Within GGA-PBEsol, Ba3PbSe4 (Pm-3m, No. 221) (remark: doubtful: the cell and its end members may not have kept one structure) is found to have a ΔH_mix relative to BaSe (Fm-3m) and PbSe (Fm-3m) of 23.94 meV atom⁻¹.